Task: estimate the r²SCAN result for N on C's site with added H near the interface of nitrided SiO2 on the polar faces of 4H-SiC (3.8 Å into the 4H-SiC from interface 1, the Si face, (0001), of 4H-SiC against nitrided SiO2) (remark: one site in one model; its depth differs with its charge; the same calculation in HSE06 missed its lab check).
Answer: (+2/0) charge transition level above the VBM of 4H-SiC 0.82 eV